DFT results

VTiTaC3 [P3m1, #156], v_C^{×} defect (next to 3 Ta and 3 Ti), relative to the pure elements, supercell of 24 atoms | DFT-LDA (remark: doubtful: it includes the strain energy of another functional's geometry) | ΔEf: 0.97 eV
La4GeAsS2 [P2/m], neutral Ge-on-S antisite (site 1 of 2), 32-atom cell, from the pure elements | SevenNet-0 (machine-learned potential) | ΔEf: 2.88 eV
Ru3Te8 [R-3, #148], O_i^{×} defect, in the ruthenium-rich limit, using a cell of 33 atoms | r2SCAN+rVV10 | ΔEf: -0.79 eV
Au3In4 [C2/m], neutral B interstitial, 28-atom cell, Au-rich | DFT-LDA (remark: doubtful: it includes the strain energy of another functional's geometry) | ΔEf: 2.47 eV